First-principles data

crystal; space group; system; functional; result
carbon dioxide-III; Cmce; -1.2% uniaxial strain along [100]; GLLB-SC; electron band mass 0.75 m_e
Sn₄ZnSe₅; R3̄m; -; PET-OMat-S (machine-learned potential); formation energy from the elements -0.42 eV atom⁻¹